Computed values

According to DD-PBE0 on HSE06 geometries, the Al(La)–F(O) complex in hexagonal lanthanum sesquioxide (charge 0, spin 1/2, on the O site with 6 La at a mean 2.73 Å, about C1 symmetry, nucleus: La with 7 O at 2.33 to 2.74 Å, 6.68 Å from the atom with the most spin) (remark: the cell is far too small for this state; the isotropic part lacks core polarization) has a ¹³⁹La isotropic hyperfine coupling constant of 20.9 MHz and an anisotropic ¹³⁹La hyperfine coupling constant b (A∥ = a + 2b) of -0.36 MHz.